Computed values

Compound & System & Functional & Remark & Result \\
\hline
MoO2(acac)2 adsorbed on Mo(110) precovered with 14.3 Zn per nm² & 1.75 nm² cell, acac: acetylacetonate & rev-vdW-DF2 & this method missed its lab check on clean surfaces & adsorption energy, with more negative values meaning stronger binding -1.68 eV \\
WBr5 adsorbed on Si-terminated tetragonal WSi2(112) precovered with 5.6 I per nm² & 1.24 nm² cell & RPBE//rev-vdW-DF2 & the same calculation in rev-vdW-DF2 missed its lab check on clean surfaces; the surface itself rearranges; the layer has a lower arrangement that the search missed; may include a further rebuilding of the surface & adsorption energy, with more negative values meaning stronger binding 0.32 eV \\
GeH4 adsorbed on hydroxylated wurtzite ZnO(10-10), with 3.0 terminal OH, 3.0 bridging OH and 3.0 H2O per nm² & coverage 0.75 per nm², intact & ωB97M-V//r2SCAN+rVV10 & not checked against measurements & Ead (negative values indicate attraction to the surface) -0.32 eV \\
SiH3CH3 on NiSi(111) (Ni/Si termination) precovered by 1,4-diisopropyl-1,4-diazabutadiene at 0.6 per nm² & 1.54 nm² cell, iPr-dad: 1,4-diisopropyl-1,4-diazabutadiene & rev-vdW-DF2 & this method missed its lab check on clean surfaces; an adsorbed state may be short-lived & adsorption energy, with more negative values meaning stronger binding -0.39 eV \\